{"formula": "amorphous phase of InGaZnO4 (3 K/ps quench)", "case": "O atom (bonded to 3 Ga; 3.55 Å from the defect) at an O vacancy holding one H (charge -1; as H on metal; the missing O was bonded to 1 Ga and 3 Zn; nearest metals Zn at 2.0 Å, Ga at 2.0 Å, In at 2.1 Å, Zn at 2.8 Å and Ga at 2.9 Å)", "xc": "DFT-r2SCAN", "remark": "not checked against measurements; a learned potential made the glass; metals trap two of the electrons, and in HSE06 such forms are almost never as stable as charge +1; without the cell's charged background, about 0.2 eV higher per unit of positive charge; with the core hole its sign may differ", "O 1s binding energy shift without final-state effects, relative to the O average in the defect-free film [eV]": -0.03, "initial-state contribution to the O 1s binding energy shift, referenced to the same atom with no defect present [eV]": -0.37}